DFT results

At the r²SCAN level, AsNi5Sn (P4/mmm, no. 123) shows an interband imaginary permittivity ε″ at 0.5 eV of 57, an interband imaginary permittivity ε″ at 0.75 eV of 59, an interband imaginary permittivity ε″ at 1 eV of 47, an interband imaginary permittivity ε″ at 1.25 eV of 43, an interband imaginary permittivity ε″ at 1.5 eV of 26 and an interband imaginary permittivity ε″ at 2 eV of 17.
According to r²SCAN, Ti2GeSi3 (C2221) has an interband imaginary permittivity ε″ at 0.5 eV of 22, an interband imaginary permittivity ε″ at 0.75 eV of 25, an interband imaginary permittivity ε″ at 1 eV of 25, an interband imaginary permittivity ε″ at 1.25 eV of 25, an interband imaginary permittivity ε″ at 1.5 eV of 23 and an interband imaginary permittivity ε″ at 2 eV of 20.
According to r²SCAN, Au2PtZn3 (P4/mmm, no. 123) has an interband imaginary permittivity ε″ at 3 eV of 8.9 and an interband imaginary permittivity ε″ at 5 eV of 5.5.
At the r2SCAN+rVV10 level, Ba4La3Te8Y (R-3m, no. 166) shows an interband imaginary permittivity ε″ at 3 eV of 2.7 and an interband imaginary permittivity ε″ at 5 eV of 7.9.